Calculated properties

Formula, System, Method, Remark, Nuclear quadrupole coupling constant C_Q of ¹⁷O [MHz], ηQ
amorphous-phase InGaZnO4, "O atom (bonded to 1 In and 2 Zn; 3.82 Å from the defect) at interstitial H (charge -1; as a hydroxyl; nearest metals Ga at 2.4 Å, Ga at 2.4 Å, Zn at 2.6 Å, Zn at 3.1 Å and Zn at 3.1 Å)", r2SCAN, "such values missed their lab check; a learned potential made the glass; metals trap two of the electrons, and in HSE06 such forms are almost never as stable as charge +1; includes a lasting rearrangement of the glass", 3.06, 0.30